We ran HSE06-D3(BJ)//r2SCAN+rVV10 with a ωB97M-V cluster correction on the reaction GaCl3(g) → GaCl2* + Cl* (dissociative adsorption) at the two atoms of one dimer (bare Si and bare Si) on otherwise hydrogen-terminated Si(001) 2x1 surface (cell cross-section 2.36 nm² parallel to the surface) (remark: not checked against measurements) and found that its energy of reaction, from isolated reactants to product is -2.96 eV.
When the decomposition of CH$_2$NC* to CHNC* and H* on the Sc/Si-terminated (010) surface of ScSi indexed with c < a < b is calculated with rev-vdW-DF2 (remark: not checked against measurements; the program warned about an electronic state), the reaction energy at infinite separation of the adsorbed species is 0.32 eV.
When the reaction N-H* + MoCl5 → N-MoCl4* + HCl at a full inhibitor layer of CF3C2H4SH (bound by CF3C2H4SH + NH2* → C3H4SF3* + NH3; 3.4 per nm²) on amorphous Si$_3$N$_4$ with 4.3 NH$_2$ and 4.3 NH per 100 Å² of surface (cell footprint 1.16 nm²) is calculated with optB88-vdW//r2SCAN+rVV10 (remark: not checked against measurements; its edge-sharing tetrahedra may be unusually reactive; one patch of a glass that a learned potential made; the separated products may be too high; the slab has a lower form), the ΔE$_r$ for non-interacting reactants going to non-interacting products is 0.14 eV.
We ran optB88-vdW//r2SCAN+rVV10 on the reaction O-H* + GeCl4 → O-GeCl3* + HCl on a-Si$_2$N$_2$O (NH$_2$: 1.7 nm⁻², OH: 3.4 nm⁻², NH: 3.4 nm⁻²) (cell footprint 1.18 nm²) (remark: not checked against measurements; its edge-sharing tetrahedra may be unusually reactive; one patch of a glass that a learned potential made; the adsorbed by-product has given its proton to another atom; the slab has a lower form) and found that its E(adsorbed products) − E(separated reactants) is -0.62 eV and its reaction energy for desorption of the gaseous product is 0.44 eV.